Simulation summary

The C_O–C_O center in ferroelectric orthorhombic hafnium dioxide (charge +1, spin 1/2, on the O site with 4 Hf at a mean 2.18 Å and the O site with 4 Hf at a mean 2.18 Å, about C1 symmetry, nucleus: C with 1 C at 1.31 Å and 4 Hf at 2.23 to 2.58 Å, part of the defect and with the most spin) was studied in hybrid DFT (HSE06) (remark: the electron may be partly the host's own), where its principal ¹³C hyperfine value (smallest in size) equals -21.5 MHz, its principal ¹³C hyperfine value (middle in size) equals -21.9 MHz, its principal ¹³C hyperfine value (largest in size) equals 62.6 MHz and its core-polarization part of the isotropic ¹³C hyperfine coupling equals -31.0 MHz.
the elementary step CH₂C* → CH₂* + C* on NiAl(100) with Al termination was studied in optB88-vdW//rev-vdW-DF2 (remark: not checked against measurements), where its reaction energy (each species adsorbed separately) equals -0.93 eV.
Within rev-vdW-DF2, HF adsorbed on CsCl-type RuSi(110), Ru/Si termination, F precoverage 10.3 nm⁻² (surface cell area 0.97 nm²) (remark: the surface itself rearranges; the layer rearranges into a lower form than its reference; the layer has a lower arrangement that the search missed; the search may have missed a lower arrangement of the layer; may include a further rebuilding of the surface; the layer is metastable) is found to have a shortest bond from adsorbate F to surface Ru of 2.33 Å and a F-H bond length within the adsorbate of 0.97 Å.
Within r²SCAN+rVV10, an MFM capacitor at 0 V (ferroelectric: tetragonal P4mm KNbO₃ (001), both electrodes: Au (001)) (16 cation planes thick, ending in NbO2 below and KO above, fcc Au strained to fit the film, abrupt single-domain model, polarized toward the top interface, at the interface that the polarization points toward) (remark: not checked against measurements) is found to have a distance from the film's outermost cations to the electrode's first plane of 2.91 Å, a buckling of the electrode's first plane of 0.27 Å, a Bader charge of the nearer half of the electrode of 0.00 e/nm², a mean Bader charge of the film's outermost O of -1.13 e and a greatest height of the film's O beyond its outermost cations of -0.03 Å.
A C atom (bonded to H, 2 C and Ru; one of 7 alike) of intact adsorbed Ru(EtCp)2 on clean AlN(10-10) surface (coverage 0.59 × 10¹⁴ cm⁻²) was studied in r²SCAN+rVV10 (remark: partly dissociated, with a bond stretched by over 18%), where its bond length C-H equals 1.08 Å, its shortest bond length C-C equals 1.42 Å, its longest bond length C-C equals 1.43 Å, its bond length C-Ru equals 2.15 Å and its height above the adsorbate-free surface's top heavy atom equals 3.7 Å.
Within r²SCAN+rVV10, initially bare CoSi2(111), ending in a Si-Co-Si trilayer, after adsorbing 16.4 O per nm² (1.10 nm² cell) (remark: a rebuilt layer, which a real surface needn't reach; the slab may be too thin) is found to have a work function of 5.40 eV and a change in work function from the unmodified surface of 0.07 eV.
The Zr_Ga–Oᵢ center in beta-gallia [C2/m, no. 12] (charge state -1, at the Ga site coordinated by 6 O at 1.94–2.07 Å) was studied in DFT (r2SCAN) (remark: such values missed their lab check), where its initial-state O 1s binding-energy shift from the perfect crystal (one atom 1.0 Å from the defect's centre) equals -2.07 eV, its initial-state O 1s binding-energy shift from the perfect crystal (mean over 2 atoms 1.9 Å from the defect's centre) equals -1.08 eV, its initial-state O 1s binding-energy shift from the perfect crystal (one atom 2.4 Å from the defect's centre) equals -0.22 eV, its initial-state O 1s binding-energy shift from the perfect crystal (one atom 2.6 Å from the defect's centre) equals -0.23 eV, its initial-state O 1s binding-energy shift from the perfect crystal (one atom 2.8 Å from the defect's centre) equals -0.99 eV and its initial-state O 1s binding-energy shift from the perfect crystal (one atom 3.1 Å from the defect's centre, the lower in value of 2 sorts there) equals -0.62 eV.
Ti at the Σ5 (310)[001] symmetric tilt boundary in body-centred cubic W (substitutional solute on the W site, 6.3 atoms nm⁻²) was studied in r²SCAN + Landauer transport (remark: this method missed its lab check on pure metals' clean boundaries; the solute hardly binds there; the solute's site lies off the boundary plane; may not be converged), where its specific resistance added to the clean boundary's equals 0.5 fΩ m², its specific resistance equals 1.63 fΩ m², its mean electron reflection probability equals 58.7 % and its Landauer conductance per area equals 0.3592 ×10¹⁵ S/m².
dissociation of adsorbed NbI₅ into NbI₄* and I* on Si-terminated NbSi₂(10-12) bearing 6.5 CH₃ per nm² (surface cell area 1.53 nm²) was studied in harmonic transition-state theory on r²SCAN+rVV10//rev-vdW-DF2 (remark: the same calculation in rev-vdW-DF2 missed its lab check on clean surfaces' barriers; the surface itself rearranges; includes a transfer of charge that depends on the cell, and is probably overstated; the barrier may be far too high, as the path may not begin at the reactant's lowest pose; the layer rearranges into a higher form than its reference, and a lower one may exist; may include a further rebuilding of the surface; may be too fast, as any rise to the separated fragments isn't counted), where its log10 of the forward rate constant in s⁻¹ (200 °C) equals -13.9, its log10 of the forward rate constant in s⁻¹ (300 °C) equals -9.5 and its log10 of the forward rate constant in s⁻¹ (400 °C) equals -6.5.
a shorted capacitor of polar (Pca21) Hf0.5Zr0.5O2 (001) between N-ended NbN(111) electrodes (8 cation planes thick, ordered alloy, rock-salt NbN strained to fit the film, abrupt single-domain model, polarization counted from cubic fluorite) was studied in PBEsol with a finer k-mesh on r²SCAN+rVV10 geometries (remark: the same calculation in r2SCAN+rVV10 missed its lab check; an electrode reconstructed; includes any change in the interface's bonding), where its change in the electron barrier on polarization switching (pointing away from the electrode minus toward it) equals -1.65 eV.
The band of the umbrella of CH3 bonded to C (one mode per cell) at the reacting site after the step N-H* + Si(nPr)(OMe)3 → N-Si(nPr)(OMe)2* + MeOH on β-Si3N4(0001) with 6.0 NH2 and 6.0 NH per nm² (1.5 nm² cell) was studied in DFT-PBEsol (remark: such values missed their lab check in r2SCAN+rVV10; the product may have lower forms), where its harmonic wavenumber equals 1331 cm-1.
Within ωB97X-D3(BJ), the TS for the homogeneous vapor-phase exchange of ligands that converts GeH₄ and AlI₃ into GeH₃I and AlHI₂ (on the singlet potential energy surface) is found to have a magnitude of the imaginary frequency of 246 cm-1, a Ge-Al distance (additional bond between the two reactants) of 3.05 Å, a Ge-Al Mayer bond order (additional bond between the two reactants) of 0.19 and a total Hirshfeld charge on the first reactant's atoms of 0.10 e.
Within LAK on r²SCAN geometries, the metal atom (of those within 4 Å) whose 1s level changes most at interstitial H (charge +1) in amorphous In-Ga-Zn oxide (In:Ga:Zn = 5:1:6) (remark: such values missed their lab check; a learned potential made the glass; some sites aren't minima in HSE06; some sites include a lasting rearrangement of the glass) is found to have a size of the quadrupole coupling C_Q of ⁶⁷Zn (mean over 17 sites where that is Zn) of 23.5 MHz, a size of the quadrupole coupling C_Q of ⁶⁷Zn (lowest of 17 sites where that is Zn) of 10.5 MHz, a size of the quadrupole coupling C_Q of ⁶⁷Zn (highest of 17 sites where that is Zn) of 34.9 MHz and a scatter (1σ) of the size of the quadrupole coupling C_Q of ⁶⁷Zn (over 17 sites where that is Zn) of 7.2 MHz.
a silicon vacancy (V_Si) in the vicinity of the Si(111)-SiO₂ interface (Si side of interface 1, depth 4.9 Å, site with 4 Si neighbors, EF = E_VBM of Si, Si reference) was studied in DFT (r2SCAN) (remark: one site in one model; the defect moves or rebonds away from this site; not checked against measurements), where its formation energy (charge -2) equals 5.18 eV.
Within DFT (LDA), rock salt AlN with Zn on 8.33% of the cation sites and Ge on 8.33% of the cation sites (stress-free, one quasi-random Al40Zn4Ge4N48 cell) (remark: the same calculation in HSE06 missed its lab check) is found to have a calculated band gap (counting any defect levels) of 2.50 eV.
N on C's site with added H near the interface of nitrided SiO2 on the polar faces of 4H-SiC (6.4 Å into the 4H-SiC from interface 1, the Si face, (0001), of 4H-SiC against nitrided SiO2) was studied in HISS (remark: one site in one model; shallow levels aren't counted; its depth differs with its charge), where its stable charge with the Fermi level at the VBM of 4H-SiC equals 2 e and its stable charge with the Fermi level at the CBM of 4H-SiC equals 0.00 e.